Simulation summary

Crystal  Symmetry  System  Theory  Remark  Result
4H-SiC  P63mc  interstitial N next to interstitial O, 4H polytype, charge 0, spin 1/2, about Cs symmetry, nucleus: Si with 1 O at 1.81 Å, 1 N at 1.83 Å and 3 C at 1.88 to 1.92 Å, 1.83 Å from the atom with the most spin  DD-PBE0 on HSE06 geometries  this charge is never the stable one  spin-up minus spin-down electron count in the atom's Voronoi cell 0.003 electrons
elemental silicon  -  Au–H defect pair (Au_Si–H_i), charge +1, spin 1/2, about C1 symmetry, nucleus: Au with 1 H at 1.73 Å and 4 Si at 2.36 to 2.60 Å, part of the defect, 2.49 Å from the atom with the most spin  HSE06  -  spin-up minus spin-down electron count in the atom's Voronoi cell 0.151 electrons; atomic s spin population ρs (PAW sphere) -0.002 electrons; p-orbital spin population in the atom's PAW sphere 0.078 electrons; d-projected spin magnetization within the atom's PAW sphere 0.029 electrons